First-principles data

At the PBEsol level, manganese at a Σ5 coincidence-site-lattice symmetric tilt boundary in fcc Cu, (310) plane and [001] tilt axis (occupying Cu lattice sites, 2.47 solutes per nm²) shows a μ(Mn solute) of 3.85 μ_B.
According to PBEsol, Mn at the symmetric Σ3 (111)[1-10] tilt GB in body-centered cubic Mo (occupying Mo lattice sites, 5.82 solutes per nm²) (remark: the functionals differ on the solute's moment) has a μ(Mn solute) of 0.00 μ_B.
At the PBEsol level, the CsCl-type NiAl Σ3 (111)[1-10] symmetric tilt boundary with Mn replacing Al (GB solute coverage = 3.52 atoms nm⁻²) shows a μ(Mn solute) of 3.45 μ_B.
According to PBEsol, Mn solute at the (10-13)[1-210] STGB in hcp Ru (occupying Ru lattice sites, 1.5 solutes per nm²) has a μ(Mn solute) of 2.26 μ_B.
According to LDA, Mn substituting for Al at the (101)[010] symmetric tilt grain boundary in θ-CuAl2 (1.08 solute atoms per nm²) (remark: a lower structure of the clean boundary exists) has a μ(Mn solute) of 3.29 μ_B.
According to LDA, the Σ5 (310)[001] symmetric tilt GB in CsCl-type RuAl with Mn on Ru sites (GB solute coverage = 1.18 atoms nm⁻²) has a μ(Mn solute) of 3.12 μ_B.
According to PBEsol, Mn substituting for Co at the Σ11 (113)[1-10] symmetric tilt grain boundary in fluorite CoSi2 (2.13 solute atoms per nm²) (remark: the functionals differ on the solute's moment) has a μ(Mn solute) of 0.96 μ_B.
According to LDA, manganese at a Σ5 coincidence-site-lattice symmetric tilt boundary in fcc Rh, (310) plane and [001] tilt axis (occupying Rh lattice sites, 4.38 solutes per nm²) (remark: the solute changed the boundary's structure) has a μ(Mn solute) of 3.61 μ_B.
At the LDA level, Σ5 (310)[001] symmetric tilt grain boundary of Cu3Au-type Al₃Sc with substitutional Mn on Al sites (GB solute coverage = 0.95 atoms nm⁻²) shows a μ(Mn solute) of 1.88 μ_B.
According to PBEsol, Mn substituted for Ti at the (011) twin boundary in TiSi₂ (C54 structure) (3.53 at./nm² of solute, a < b < c) (remark: the solute's site lies off the boundary plane; the functionals differ on the solute's moment) has a μ(Mn solute) of 0.02 μ_B.
At the LDA level, substitutional Mn (Ni site) at the (110) twin boundary of NiSi in the MnP structure (GB solute coverage = 2.94 atoms nm⁻²) (remark: the functionals differ on the solute's moment) shows a μ(Mn solute) of 0.60 μ_B.